DFT results

IrPdSi2 in Pmc21 / r²SCAN / absorption cross section per unit volume of a small sphere in water from 400 to 700 nm: 9.7 μm²/μm³ / absorption cross section per unit volume of a small sphere in water from 700 to 1350 nm: 5.3 μm²/μm³
Ga2SnBi2 in P4/mbm / r²SCAN+rVV10 / absorption cross section per unit volume of a small sphere in water from 400 to 700 nm: 6.8 μm²/μm³ / absorption cross section per unit volume of a small sphere in water from 700 to 1350 nm: 1.7 μm²/μm³
Bi2Te in P-3m1 / r²SCAN+rVV10 / absorption cross section per unit volume of a small sphere in water from 400 to 700 nm: 7.2 μm²/μm³ / absorption cross section per unit volume of a small sphere in water from 700 to 1350 nm: 2.4 μm²/μm³
Cu5Pt2Pd in I4/mmm / r²SCAN / absorption cross section per unit volume of a small sphere in water from 400 to 700 nm: 20 μm²/μm³ / absorption cross section per unit volume of a small sphere in water from 700 to 1350 nm: 4.2 μm²/μm³
Pd4AgAu3 in P2/m / r²SCAN / absorption cross section per unit volume of a small sphere in water from 400 to 700 nm: 19 μm²/μm³ / absorption cross section per unit volume of a small sphere in water from 700 to 1350 nm: 4.5 μm²/μm³
La3Ir2Sn7 in Cmmm / r²SCAN / absorption cross section per unit volume of a small sphere in water from 400 to 700 nm: 14 μm²/μm³ / absorption cross section per unit volume of a small sphere in water from 700 to 1350 nm: 5.6 μm²/μm³
NiLa4 in I4/m / r²SCAN / absorption cross section per unit volume of a small sphere in water from 400 to 700 nm: 15 μm²/μm³ / absorption cross section per unit volume of a small sphere in water from 700 to 1350 nm: 4.0 μm²/μm³
Nb2Ta in I4/mmm / r²SCAN / absorption cross section per unit volume of a small sphere in water from 400 to 700 nm: 14 μm²/μm³ / absorption cross section per unit volume of a small sphere in water from 700 to 1350 nm: 4.4 μm²/μm³